DFT results

When La3AlO (Pm-3m) is calculated with r²SCAN+D3(BJ), the volume is 25 Å³/atom.
When Si3GeSn2 (P3m1, no. 156) (ε_biax = -0.75% in the (0001) plane) is calculated with PBEsol+SOC, the density of states within about 0.2 eV of the Fermi level is 0.025 states/eV per atom.
When half-Heusler ZrCoBi (+2% [110] uniaxial strain, lateral dimensions fixed) is calculated with HSE06 hybrid DFT, the calculated band gap is 1.2 eV.
We ran SCAN+rVV10 on VNbWC3 (I4mm, no. 107) (+1.5% [100] uniaxial strain, lateral dimensions fixed) and found that its density of states within about 0.2 eV of the Fermi level is 0.459 states/eV per atom.